First-principles data

formula	system	functional	remark	result
amorphous InGaZnO4 (cooled at 270 K/ps)	O atom (neighbours Zn at 1.99 Å (which has 4 O), Zn at 2.03 Å (4 O), Ga at 2.09 Å (5 O), In at 2.19 Å (6 O); 3.19 Å from the defect) at an O vacancy holding two H (charge 0; as two H on metals; the missing O was bonded to 1 In, 1 Ga and 2 Zn; nearest metals Ga at 1.9 Å, Zn at 2.1 Å, Zn at 3.1 Å, In at 3.3 Å and In at 3.4 Å)	HSE06 on r²SCAN geometries	such values missed their lab check; a learned potential made the glass; includes a lasting rearrangement of the glass	¹⁷O quadrupole coupling constant (C_Q) -2.51 MHz; asymmetry parameter of the nuclear quadrupole interaction 0.68
amorphous indium gallium zinc oxide with an atomic ratio of In:Ga:Zn = 5:1:6	O atom (bonded to 2 In and 2 Zn; 2.92 Å from the defect) at interstitial H (charge -1; as a hydroxyl; nearest metals Zn at 2.3 Å, Zn at 2.3 Å, Zn at 2.5 Å, In at 2.6 Å and Ga at 2.7 Å)	LAK on r²SCAN geometries	such values missed their lab check; a learned potential made the glass; it may ionize in a larger cell; metals trap two of the electrons, and in HSE06 such forms are almost never as stable as charge +1; includes a lasting rearrangement of the glass; the sign means little, as η is near 1	¹⁷O quadrupole coupling constant (C_Q) -3.96 MHz
amorphous oxide of In and Ga in the atomic ratio 2:1	O atom (bonded to 2 In and 1 Ga; 3.17 Å from the defect) at an O vacancy holding one H (charge +1; as H on metal; the missing O was bonded to 2 In and 1 Ga; nearest metals Ga at 1.9 Å, In at 2.0 Å, In at 2.1 Å, Ga at 3.4 Å and In at 3.6 Å)	LAK on r²SCAN geometries	such values missed their lab check; a learned potential made the glass	¹⁷O quadrupole coupling constant (C_Q) 3.77 MHz
amorphous indium gallium zinc oxide with an atomic ratio of In:Ga:Zn = 3:1:1	O atom (neighbours Zn at 1.98 Å (which has 5 O), Zn at 2.12 Å (4 O), In at 2.14 Å (6 O), In at 2.23 Å (5 O); 3.48 Å from the defect) at an O vacancy holding one H (charge +1; as H on metal; the missing O was bonded to 2 In and 1 Zn; nearest metals In at 1.8 Å, Zn at 1.9 Å, In at 2.1 Å, In at 3.3 Å and Zn at 3.4 Å)	HSE06 on r²SCAN geometries	such values missed their lab check; a learned potential made the glass; includes a lasting rearrangement of the glass	¹⁷O quadrupole coupling constant (C_Q) 2.45 MHz; asymmetry parameter of the nuclear quadrupole interaction 0.73
amorphous indium gallium zinc oxide with an atomic ratio of In:Ga:Zn = 2:1:1	O atom (bonded to 1 Ga and 2 Zn; to 1 Ga and 3 Zn without the defect; 2.74 Å from the defect) at an O vacancy (charge 0; the missing O was bonded to 1 Ga and 2 Zn; nearest metals Ga at 1.6 Å, Zn at 1.6 Å, Zn at 2.8 Å, Zn at 3.0 Å and Zn at 3.3 Å)	LAK on r²SCAN geometries	such values missed their lab check; a learned potential made the glass	¹⁷O quadrupole coupling constant (C_Q) 4.22 MHz
amorphous indium gallium zinc oxide with an atomic ratio of In:Ga:Zn = 1:3:2	O atom (bonded to 1 In, 1 Ga and 1 Zn; to 2 In, 1 Ga and 1 Zn without the defect; 1.43 Å from the defect) at interstitial H (charge -1; as a hydroxyl; nearest metals Ga at 2.4 Å, Ga at 2.4 Å, In at 2.6 Å, In at 2.6 Å and Ga at 3.0 Å)	HSE06 on r²SCAN geometries	such values missed their lab check; a learned potential made the glass; it may ionize in a larger cell; metals trap two of the electrons, and in HSE06 such forms are almost never as stable as charge +1	¹⁷O quadrupole coupling constant (C_Q) -2.06 MHz
amorphous In-Ga-Zn oxide (In:Ga:Zn = 2:2:1)	O atom (of a hydroxyl; neighbours Ga at 1.92 Å (which has 5 O), Zn at 2.00 Å (4 O); H at 0.995 Å; 1.0 Å from the defect) at interstitial H (charge +1; as a hydroxyl; nearest metals Ga at 2.3 Å, Zn at 2.5 Å, Zn at 2.9 Å, In at 3.0 Å and In at 3.1 Å)	DFT-r2SCAN	such values missed their lab check; a learned potential made the glass	¹⁷O quadrupole coupling constant (C_Q) 5.87 MHz; asymmetry parameter of the nuclear quadrupole interaction 0.40
amorphous indium gallium zinc oxide with an atomic ratio of In:Ga:Zn = 4:1:1	O atom (bonded to 4 In at 2.16 to 2.28 Å), defect-free, melt-quenched sample 2	HSE06 on r²SCAN geometries	such values missed their lab check; a learned potential made the glass	¹⁷O quadrupole coupling constant (C_Q) 2.81 MHz